Simulation summary

r2SCAN + one-dimensional multiphonon theory with HSE06 coupling gives a tungsten dopant on a hafnium site in monoclinic HfO2 in P2_1/c (net spin 1 μB at charge +1 and 2 μB at charge 0) (remark: the host also self-traps holes; from an extrapolated curve; other routes probably dominate; such values missed their lab check badly, and real capture can be far faster) a direct multiphonon capture cross-section at 300 K (hole capture at charge 0) of 5.7e-24 cm².